Simulation summary

[HSE06] cubic diamond (C), Ni_C center, charge 0, spin 1, about C3v symmetry, nucleus: C with 4 C at 1.52 to 1.55 Å, 2.47 Å from the atom with the most spin, mean of 3 alike: A(¹³C) principal value (smallest in magnitude) = -5.31 MHz, A(¹³C) principal value (second largest in magnitude) = -6.96 MHz, ¹³C hyperfine principal value A_zz (largest in magnitude) = -7.36 MHz, core-polarization correction to the ¹³C Fermi-contact hyperfine coupling = 0.74 MHz
[PBE0-D3(BJ)//ωB97X-D3(BJ)] product complex of the gas-phase ligand exchange Zr(N(CH3)2)4 + Al(CH3)3 → Zr(N(CH3)2)3(CH3) + Al(N(CH3)2)(CH3)2, singlet (remark: not checked against measurements): enthalpy relative to the separated reactants at 298 K = -146.5 kJ mol⁻¹
[PBEsol on r²SCAN+rVV10 geometries] a shorted capacitor of polar (Pca21) Hf0.5Zr0.5O2 (001) between Au(111) electrodes, 8 cation planes thick, ordered alloy, fcc Au strained to fit the film, abrupt single-domain model, polarization counted from cubic fluorite, polarized from bottom to top, with one O moved from the film's outermost layer into the electrode at the bottom interface, one per 79 Å², neutral cell (remark: the same calculation in r2SCAN+rVV10 missed its lab check; an electrode reconstructed; includes a change in the film far from the defect): film-to-electrode O transfer energy ΔE = 3.22 eV
[HSE06 on r²SCAN geometries] amorphous oxide with a metal composition of In:Ga:Zn = 1:4:1, Ga atom (bonded to 5 O; 2.42 Å from the defect) at interstitial H (charge -1; as a hydroxyl; nearest metals Ga at 2.4 Å, Ga at 2.7 Å, In at 2.8 Å, In at 3.0 Å and Ga at 3.1 Å) (remark: such values missed their lab check; a learned potential made the glass; metals trap two of the electrons, and in HSE06 such forms are almost never as stable as charge +1): nuclear quadrupole coupling constant C_Q of ⁷¹Ga = 12.5 MHz
[r2SCAN] non-crystalline In-Zn oxide of metal composition In:Zn = 1:3, Zn atom (bonded to 5 O; 2.63 Å from the defect) at interstitial H (charge -1; as a hydroxyl; nearest metals Zn at 2.5 Å, In at 2.5 Å, Zn at 2.6 Å, In at 2.7 Å and Zn at 2.7 Å) (remark: not checked against measurements; a learned potential made the glass; it may ionize in a larger cell; metals trap two of the electrons, and in HSE06 such forms are almost never as stable as charge +1; without the cell's charged background, about 0.2 eV higher per unit of positive charge; with the core hole its sign may differ): initial-state Zn 1s core-level shift (CLS) from the mean Zn binding energy in the defect-free film = -0.01 eV, initial-state Zn 1s core-level shift (CLS) from the same atom's binding energy in the pristine structure = 0.18 eV
[LDA on r²SCAN+rVV10 geometries] a free-standing (10-10) film of 6 cation layers cut from wurtzite (P63mc) GaN, 2×1 cell, bare, doped with 1 In for Ga per 33 Å² cell, dopants in the outermost cation layer (remark: the same calculation in r2SCAN+rVV10 missed its lab check): E_seg of In from mid-film, negative = favorable = -0.178 eV per In
[DLPNO-CCSD(T)/CBS//B3LYP-D4 plus ωB97M-V/SMD solvation] aqueous cleavage of the Si-P bond of SiH2(OH)-PH2 (a cluster model of phosphorus-doped silicon) by acid hydrolysis with H3O⁺, 3 further explicit waters, etchant at 1 mol/L, direct path with no adduct (remark: this method missed its lab check; the change with temperature is unreliable; probably too high, as the hydronium must stay beside the bond): lg(k/s⁻¹) per bond from Eyring theory at 80 °C and c(etchant) = 1 mol/L = -0.4, lg(k/s⁻¹) per bond from Eyring theory at 160 °C and c(etchant) = 1 mol/L = 0.4
[PBEsol] α-cristobalite SiO2(101) slab bearing 4.9 single silanols (≡Si-OH) per square nanometer of surface, band of the Hf-O stretch of O bonded to Hf and Y (one mode per cell) at the reacting site after the step Y-O-H* + HfCl4 → Y-O-HfCl3* + HCl (earlier: YCp3 binds at O-H and loses Cp as CpH, then H2O replaces the grafted group's Cp with OH, releasing CpH (twice)), 1.6 nm² cell (remark: such values missed their lab check in r2SCAN+rVV10; another conformer than in r2SCAN+rVV10; one OH had gained or lost an atom beforehand, which the equation doesn't show; the product may have lower forms): ω_harm = 838 1/cm
[r²SCAN+rVV10] short-circuited RuO2(100)/HfO2(001)/RuO2(100) capacitor with a polar Pca2_1 film and O-terminated electrodes, 8 cation planes thick, rutile RuO2 strained to fit the film, abrupt single-domain model, polarization counted from cubic fluorite, polarized from bottom to top, with one O moved from the film's outermost layer into the electrode at the bottom interface, one per 79 Å², neutral cell, planes counted from the interface that the polarization points away from (remark: not checked against measurements; an electrode reconstructed): g(E_F) for cation layer 7 = 0.0027 per eV per cation, g(E_F) for cation layer 8 = 0.060 per eV per cation
[TASK] O vacancy decorated with NH near the interface of amorphous HfO2 on amorphous InGa3Zn2O8, 0.7 Å into the amorphous InGa3Zn2O8 from interface 1 (remark: one site in one model; shallow levels aren't counted; the passivant doesn't stay bonded at the defect; the defect moves or rebonds away from this site; includes a wider rearrangement of the stack; a more oxidized form may be more stable): q(E_F = E_VBM), a-InGa3Zn2O8 = 6 e
[rev-vdW-DF2] CH2CHCCH2 adsorbed on Mo(110) precovered with 8.0 O per nm², 1.12 nm² cell (remark: the layer rearranges into a higher form than its reference, and a lower one may exist): smallest bond length between C of the adsorbate and Mo of the surface = 2.11 Å, smallest bond length between H of the adsorbate and Mo of the surface = 2.06 Å, longest C-H bond length in the adsorbate = 1.17 Å, length of the longest C-C bond within the adsorbed species = 1.49 Å
[HSE06] antimonselite (Sb2Se3), H_i center, with the pure elements as reservoirs (remark: a lower state may be missing; not checked against measurements): formation energy (E_F = E_g/2) = 0.34 eV, favoured charge state with the Fermi energy at the middle of the band gap = 1 e, formation energy at the VBM for charge state +1 = -0.38 eV, formation energy at the VBM for charge state -1 = 1.69 eV
[HSE06] Mg1 O1, Sc_Mg–Ti_Mg complex, charge 0, spin 3/2, about C2v symmetry, nucleus: O with 5 Mg at 2.07 to 2.11 Å and 1 Ti at 2.23 Å, 2.23 Å from the atom with the most spin, mean of 2 alike: isotropic ¹⁷O HFCC = 0.84 MHz, electron–nuclear dipolar coupling constant T for ¹⁷O (A∥ = A_iso + 2T) = 0.58 MHz, eQV_zz/h at the ¹⁷O nucleus = -0.21 MHz, η_Q = 0.72, spin-up minus spin-down electron count in the atom's Voronoi cell = 0.036 electrons, p-projected spin magnetization within the atom's PAW sphere = 0.005 electrons
[PBEsol at r²SCAN's lattice] In1 P1, O_P–V_In complex, charge -2, C3v symmetry (remark: the cell may be too small): average O–In bond length (3 bonds of the defect O, 64-site supercell, single k-point) = 2.190 Å
[a collision-limit estimate on ωB97M(2)//PBE0-D3(BJ)] gas-phase reaction [Ti(CF3)4]2 → 2 Ti(CF3)4 (remark: not checked against measurements; the functionals disagree widely; a species has a lower, rearranged form): log10 of an upper bound on the high-pressure rate constant in s⁻¹ at 200 °C = -2.9, log10 of an upper bound on the high-pressure rate constant in s⁻¹ at 300 °C = 1.3, log10 of an upper bound on the high-pressure rate constant in s⁻¹ at 400 °C = 4.2
[rev-vdW-DF2//r²SCAN+rVV10] S/Si(100), coverage 3.4 S nm⁻², adsorbed on the clean p(2×2) buckled-dimer reconstruction, 1.18 nm² cell (remark: a rebuilt layer, which a real surface needn't reach; r2SCAN+rVV10 missed its lab check on level shifts): ΔE_vac vs. the unmodified surface (referenced to the potential deep in the slab) = 0.57 eV